Compound; Space group; Case; Functional; Result; expt.
Sn2ZrTiO6; P4mm; -; PBE; "lowest zone-center optical phonon frequency (negative if imaginary) -46.59 cm^-1; ⟨ε∞⟩ 6.394; long-wavelength refractive index n∞ averaged over polarisation directions 2.529; ne − no -0.038"; -
Li₂MgPb; P6₃/mmc; -; MACE-MPA-0 (machine-learned potential); lowest zone-center optical phonon frequency (negative if imaginary) -84.18 cm^-1; -
GeSi₅C₆; P3m1; biaxially strained by -3% in the (0001) plane; PBE; lowest zone-center optical phonon frequency (negative if imaginary) 115.6 cm^-1; -
SnGeS₄; P4̄2₁m; -; PBE; lowest zone-center optical phonon frequency (negative if imaginary) -128.7 cm^-1; -
C; -; sheet, -1% uniaxial strain in its plane, at right angles to a shortest lattice vector; MACE-MPA-0 (machine-learned potential); lowest zone-center optical phonon frequency (negative if imaginary) 707.8 cm^-1; -
WS₂ (tungsten(IV) sulfide); -; nanosheet, uniaxial strain of +2% in the sheet plane, transverse to the shortest primitive vector; PBE; lowest zone-center optical phonon frequency (negative if imaginary) 283.6 cm^-1; -
β-indium(II) selenide; -; biaxially strained by -0.8% in the (0001) plane; PBE+D3(BJ); lowest zone-center optical phonon frequency (negative if imaginary) 12.73 cm^-1; -
WMoS₄; -; nanosheet, uniaxial strain of +1% in the sheet plane, transverse to the shortest primitive vector; PBEsol; lowest zone-center optical phonon frequency (negative if imaginary) 142.2 cm^-1; -
cubic lanthanum aluminum oxide; Pm3̄m; -; PET-MAD-S 1.6 (machine-learned potential); lowest zone-center optical phonon frequency (negative if imaginary) 154.8 cm^-1; -
CSnO4; C2; -; SevenNet-0 (machine-learned potential); lowest zone-center optical phonon frequency (negative if imaginary) 55.75 cm^-1; -
Cs5Cl4I; P4/mmm; -; PET-MAD-S 1.6 (machine-learned potential); lowest zone-center optical phonon frequency (negative if imaginary) -32.12 cm^-1; -
K₂TaNbO₆; Fm3̄m; at p = 7.5 GPa; LDA; "lowest zone-center optical phonon frequency (negative if imaginary) 83.81 cm^-1; ⟨ε∞⟩ 5.869; long-wavelength refractive index n∞ averaged over polarisation directions 2.423; ne − no 0.000"; KTa0.5Nb0.5O3 (alloy): refractive index = 2.275 (film, at 488 nm)
In₂AlSb₂As; P3m1; biaxially strained by -1.2% in the (0001) plane; r2SCAN; lowest zone-center optical phonon frequency (negative if imaginary) 33.97 cm^-1; -
As₂Te₃ (arsenic(III) telluride); -; nanosheet, uniaxial strain εxx = -0.75%, x ∥ shortest lattice vector; PBEsol; lowest zone-center optical phonon frequency (negative if imaginary) 36.67 cm^-1; -
GeBiSbTe4; I-4m2; -; PET-MAD-S 1.6 (machine-learned potential); lowest zone-center optical phonon frequency (negative if imaginary) -123.5 cm^-1; -
L21 VFe₂Al; -; biaxially strained by -2% in the (110) plane; WC; lowest zone-center optical phonon frequency (negative if imaginary) 245.1 cm^-1; -